Computed values

compound & case & functional & remark & band center of the lowest minority-spin Nb d-derived CB state above the valence-band maximum [eV] & minimum energy of the lowest spin-minority Nb d level in the CB, measured from the valence band maximum [eV] & upper edge of the lowest minority-spin Nb d band in the conduction band, above the VBM [eV] & fractional occupation of the lowest minority-spin Nb d level in the CB [%] & localization on Nb of the lowest minority-spin Nb d level in the CB [%] \\
\hline
α-Ga$_2$O$_3$ (R-3c) with a 3.12% Nb fraction on the Ga sublattice (1.3×10²¹ cm⁻³) & periodic array of neutral dopants, at the undoped r2SCAN lattice, no spin-orbit coupling & LAK on r2SCAN geometries & not checked against measurements & 5.79 & 5.71 & 5.98 & 0.0 & 72 \\